formula, symmetry, method, result
Fe2ThUO6, Pmc21, r2SCAN+U, bulk modulus 167 GPa
V2O3F3, P1, r2SCAN+U, volume 12.4 Å³ per atom